Simulation summary

[rev-vdW-DF2] reaction Ti(N(CH3)2)2Cl* → Ti(N(CH3)2)2* + Cl* on N/Ti-terminated TiN(100): stretched Ti-Cl bond length in the TS geometry (bond breaking) = 3.46 Å, absolute value of the transition-state imaginary frequency, frozen slab = 84 cm^-1, q_ads(TS), net Bader charge = -0.52 e, ZPE(TS) − ZPE(reactant state) = -0.03 eV
[rev-vdW-DF2] reaction Ti(N(CH3)2)Cl2* → Ti(N(CH3)2)Cl* + Cl* on Si-terminated C54-TiSi2(111): stretched Ti-Cl bond length in the TS geometry (bond breaking) = 3.05 Å, absolute value of the transition-state imaginary frequency, frozen slab = 55 cm^-1, q_ads(TS), net Bader charge = -0.58 e, ZPE(TS) − ZPE(reactant state) = -0.01 eV